Crystal  Symmetry  Case  Functional  Frequency below which heat is carried in 100 nm grains (50%) [cm-1]  Frequency below which heat is carried in 100 nm grains (90%) [cm-1]
Sr2CoO2Cl2  I4/mmm  temperature: 300 K  r2SCAN+U  82  277
La2CoInO6  P2_1/c  temperature: 300 K  r2SCAN+U  68  238
K2Cu3US5  Cmcm  at 300 K  r2SCAN  50  84
KBPO4F  Cc  temperature: 300 K  r2SCAN  213  562